Simulation summary

| formula | symmetry | system | functional | remark | result |
|---|---|---|---|---|---|
| Ca6Ag16N | Im-3m | (211) surface, ending in half a plane of Ca2Ag2 over 2 Ag | r²SCAN | - | work function Φ 3.14 eV |
| Nb₃Zn₃N | No. 227 | neutral Va_Nb center, niobium-rich environment | r²SCAN | - | defect formation energy (no ionic relaxation) 3.07 eV; ΔM_tot 0.0 Bohr magnetons |
| C₁₀H₁₂CdN₄O₄ | No. 2 | F_O center, Wyckoff site 2i, x = 0.13, y = 0.29, z = 0.89 | HSE06 | further charges may be stable | charge-state transition level (+/-) referenced to the VBM 3.29 eV; charge-state transition level (+/-) under the CBM 1.64 eV |
| ZnGeO₃ ilmenite | - | Al_Ge center | HSE06 | further charges may be stable | charge-state transition level (0/-) referenced to the VBM 0.67 eV; charge-state transition level (0/-) under the CBM 3.75 eV |
| Na₃Bi | No. 165 | Va_Bi center, under the most favorable growth conditions for the defect | r²SCAN+rVV10 with HSE06 band edges | further charges may be stable | defect formation energy ΔHD,q (q = +3, EF = EV) -0.10 eV; defect formation energy ΔHD,q (q = +2, EF = EV) -0.42 eV |
| Sm₃InS₆(110) surface | No. 58 | top layer InS₂ (out of In₂S₂), then S and, on the other side, top layer S, then In (out of In₂S₂) and S | r²SCAN | - | γ_avg 0.73 J m-2; energy of filled surface states above the top of the valence band 0.83 eV; half the trace of the mean surface stress tensor (tensile positive) 1.2 N/m |
| Ni3Si0.5Ge0.5 | Pm-3m | random alloy | r²SCAN | - | volume 10.7 Å³/atom |
| CuGa₃As₂Se₂ | No. 115 | F_Se center | r²SCAN with HSE06 band edges | - | charge-state transition level (+/-) referenced to the VBM 0.81 eV; charge-state transition level (+/-) under the CBM 0.16 eV |